{"compound": "LiNbS3", "space_group": "R3c", "method": "BLYP", "mean electron mass [m_e]": 0.77}
{"compound": "tetragonal Zr6IrPd", "space_group": "I4/mmm", "method": "WC", "density of states within about 0.2 eV of the Fermi level [states/eV per atom]": 0.917}
{"compound": "orthorhombic CsLiCdTeSe", "space_group": "C222_1", "method": "HSE06 hybrid DFT", "density [g/cm³]": 4.755, "mean distance to the nearest neighbour [Å]": 2.943, "lattice constant a [Å]": 6.449, "lattice constant b [Å]": 15.48, "lattice constant c [Å]": 6.419, "mean distance from Te to its 4 nearest neighbours [Å]": 2.868}
{"compound": "SnW4S3Se7", "space_group": "P3m1", "method": "vdW-DF3-opt2", "density of states within about 0.4 eV of the Fermi level [states/eV per atom]": 0.455}
{"compound": "cubic SrSnCl6", "space_group": "Fm-3m", "method": "SevenNet-0 (machine-learned potential)", "lowest optical phonon at the zone centre (negative if imaginary) [cm⁻¹]": -35.37}
{"compound": "hexagonal NbTiCN", "space_group": "P-6m2", "system": "same cell size and shape as NbMoCN", "method": "optB88-vdW", "density of states within about 0.2 eV of the Fermi level [states/eV per atom]": 0.417}
{"compound": "rhombohedral Hf2GaN", "space_group": "R3m", "system": "at 10 GPa", "method": "OFR2", "volume [Å³/atom]": 14}
{"compound": "rhombohedral AlGaN2", "space_group": "R3m", "system": "(0001) in-plane biaxial strain of -0.8%", "method": "r2SCAN meta-GGA", "volume [Å³/atom]": 11}